With r2SCAN+rVV10, we obtain for Zr2Rb3P5S18 (Cc) a ΔE(VB1–VB2) of 0.00 eV. With r2SCAN+rVV10, we obtain for AuRb2SbS4 (Pbcm) a ΔE(VB1–VB2) of 0.00 eV.